Y11Ni4Al9 (Cmmm)
functional: r2SCAN
mean Bader charge on yttrium atoms: 1.43 e
mean Bader charge on nickel atoms: -1.61 e
mean Bader charge on aluminum atoms: -1.03 e

Ba3 Ca3 Sr2 (Pmmn, orthorhombic)
functional: r2SCAN
first-neighbor distance r(Ba–Ca): 4.12 Å
shortest Ca–Ca distance: 4.16 Å
first-neighbor distance r(Ba–Sr): 4.17 Å
first-neighbor distance r(Sr–Ca): 4.17 Å

MoIr2Si3 (Pmc21)
functional: HSE06
calculated band-gap energy: 0.00 eV

Li4P2O8·4H2O (P21/c)
functional: r2SCAN
average electron effective mass: 8.50 m_0

Pd2 Pt1 Y3 (P2$_{1}$/m, monoclinic)
functional: r2SCAN
average volume per atom: 22.2 A^3/atom

La2 O2 Sc4 Sn3 (I4/mmm, tetragonal)
functional: r2SCAN
position of the reflectivity dip: 460 nm
minimum reflectance of the dip: 37 %

RaAgBr3 (C2/m)
functional: r2SCAN+rVV10
average electron effective mass: 0.33 m_0

Ni1 O15 V9 (P-1, triclinic)
functional: r2SCAN+U
elastic modulus c$_{11}$: 344 GPa
elastic modulus c$_{12}$: 167 GPa
elastic modulus c$_{13}$: 160 GPa
elastic modulus c$_{22}$: 348 GPa
elastic modulus c$_{23}$: 163 GPa
elastic modulus c$_{33}$: 350 GPa

Fe3 Mg1 P2 (C2/m, monoclinic)
functional: r2SCAN
net magnetization: 0.01 Bohr magnetons per atom

GdPdCd (P-62m)
functional: r2SCAN
spectral reflectance R(λ) at 450 nm: 43 %
spectral reflectance R(λ) at 550 nm: 54 %
spectral reflectance R(λ) at 633 nm: 57 %
spectral reflectance R(λ) at 650 nm: 57 %

Au2 Bi1 Sb3 (R-3, rhombohedral)
functional: r2SCAN+rVV10
mean Au Bader volume: 24.1 Å3
mean Bi Bader volume: 27.1 Å3
mean Sb Bader volume: 26.3 Å3

Ag2 La1 Pd4 (I4/mmm, tetragonal)
functional: r2SCAN
optical dielectric constant (real part, 633 nm): 0.14
imaginary relative permittivity (2nk) at 633 nm: 17

As1 N4 Ti6 (Cmcm, orthorhombic)
functional: r2SCAN
ΔE$_{f}$: -1.65 eV/atom

Al1 Ca1 O1 Sc2 (P4/mmm, tetragonal)
functional: r2SCAN
optical dielectric constant (real part, 633 nm): 0.09
imaginary relative permittivity (2nk) at 633 nm: 27

Ir2 La3 Ni1 Zn3 (P-62m, hexagonal), recoil-free γ-ray resonance absorption by iridium-193
functional: r2SCAN
isomer shift (IS) at the Ir site relative to Ir metal: 2.42 mm/s

C2 Na2 O6 Rb1 (C2/m, monoclinic)
functional: HSE06
calculated single-spin-channel band gap: 6.65 eV

LaRh2IrAl4 (R-3m)
functional: r2SCAN
shear modulus μ: 69.6 GPa
tensile modulus: 175 GPa
ν: 0.25
mass density: 7.64 g/cm³
incompressibility K: 115 GPa
universal anisotropy index A^U: 0.56

HfTi3In2C2 (P3m1)
functional: r2SCAN
ΔE$_{f}$: -0.78 eV/atom

C$_{10}$H$_{8}$ClMnN$_{3}$O$_{2}$ (P-1, triclinic)
functional: r2SCAN+rVV10
shear modulus μ: 4.8 GPa
tensile modulus: 12.6 GPa
ν: 0.32
mass density: 1.81 g/cm³
incompressibility K: 11.0 GPa
universal anisotropy index A^U: 4.4

LaNiRhP2 (P4/nmm)
functional: r2SCAN
absorption cross section per particle volume (C$_{abs}$/V) for a small sphere immersed in water, 400 to 700 nm: 14 μm²/μm³
absorption cross section per particle volume (C$_{abs}$/V) for a small sphere immersed in water, 700 to 1350 nm: 5.9 μm²/μm³

Ag2 Pt1 Sc3 (Cmmm, orthorhombic)
functional: r2SCAN
average volume per atom: 19.1 A^3/atom

In1 Ni2 U1 (Fm-3m, cubic)
functional: r2SCAN
net magnetization: 0.00 Bohr magnetons per atom

Hf2ZrAg (P4/mmm)
functional: r2SCAN
electric field gradient V$_{zz}$ at Hf: 6.28 ×10²¹ V/m²
EFG asymmetry parameter η at the Hf site: 0.00
unsigned quadrupole coupling constant (QCC) of Hf: 511 MHz
highest Hf NQR frequency: 110 MHz
electric field gradient V$_{zz}$ at Zr: -1.75 ×10²¹ V/m²
EFG asymmetry parameter η at the Zr site: 0.00

K1 Mo1 O5 Sb1 (P2$_{1}$/c, monoclinic)
functional: r2SCAN
first-neighbor distance r(Mo–O): 1.73 Å
first-neighbor distance r(Sb–O): 1.97 Å
first-neighbor distance r(K–O): 2.69 Å